When Al substituting for Fe in Fe2CoNi5 (space group Pmmm) (1 in 8) is calculated with DFT-PBEsol, the density of states within about 0.4 eV of the Fermi level is 0.795 states/eV per atom, the spin polarisation near the Fermi level is -47.71 %, the net spin moment of the cell is 36.96 μB and the largest spin moment on one atom is 2.741 μB.

We ran LAK on In substituting for Si (next to 3 C) in GeSi2C2 (space group R3m) (25% In) and found that its density of states within about 0.4 eV of the Fermi level is 0.124 states/eV per atom.